Calculated properties

When a Ni_{Al} center in aluminium nitride (AlN) (charge -1, spin 1, about Cs symmetry, nucleus: Al with 4 N at 1.85 to 1.92 Å, 3.06 Å from the atom with the most spin) is calculated with DD-PBE0 on HSE06 geometries, the quadrupole coupling constant C_Q(²⁷Al) is -4.72 MHz and the site spin magnetisation (Voronoi-cell integration) is 0.002 electrons. When F on O's site next to Mg on Al's site in θ-Al2O3 [C2/m] (charge -1, spin 1/2, on the O site with 3 Al at a mean 1.83 Å and the Al site with 6 O at a mean 1.93 Å, about C1 symmetry, nucleus: Al with 4 O at 1.74 to 1.84 Å, 2.63 Å from the atom with the most spin) is calculated with HSE06 (remark: this charge is never the stable one), the quadrupole coupling constant C_Q(²⁷Al) is -7.41 MHz, the nuclear quadrupole coupling asymmetry η is 0.50, the site spin magnetisation (Voronoi-cell integration) is 0.174 electrons, the s contribution to the site's PAW-sphere spin magnetisation is 0.017 electrons, the integrated p spin density inside the atomic PAW sphere is 0.027 electrons and the N_d↑ − N_d↓ in the atom's PAW sphere is 0.015 electrons.